formula, symmetry, system, functional, remark, result
CaTiO₃, Pm-3m, constrained to the PbTiO₃ lattice, GLLB-SC, doubtful, hole mass (harmonic mean over directions) 1.477 m_e
CaZn₃O₄, I-42m, uniaxially strained by +1% along [100], LDA, -, "hole mass (harmonic mean over directions) 1.084 m_e; energy relative to the unstrained cell 0.191 meV/atom; uniaxial stress, positive in tension 0.490 GPa"